Formula; Space group; Case; Functional; P Bader charge [e]; Phosphorus atomic volume V from Bader partitioning [Å^3]
TiN; Fm-3m; P trapped at a vacancy of Ti, P next to 3 N; DFT (r2SCAN); 2.19; 6.9